Task: estimate the r²SCAN result for AuHfNbTi in P4mm.
Answer: DOS at the Fermi level 0.96 per eV per atom

Q: What does r²SCAN give for Al8La3Zr in R3m?
A: The ε2^inter(0.5 eV) is 72, the ε2^inter(0.75 eV) is 62, the ε2^inter(1 eV) is 46, the ε2^inter(1.25 eV) is 39, the ε2^inter(1.5 eV) is 37 and the ε2^inter(2 eV) is 28.